Simulation summary

Formula & Space group & Case & Theory & Average distance d_avg from Ge to the 3 nearest atoms [angstrom] & Average distance d_avg from Sn to the 3 nearest atoms [angstrom] \\
\hline
Si4C2SnGe & Pm, monoclinic & (1+1) SL & DFT-PBE & 2.097 & 2.234 \\
Sn2Ge2SSe3 & Pm, monoclinic & (2+2) SL & rev-vdW-DF2 & 2.592 & 2.758 \\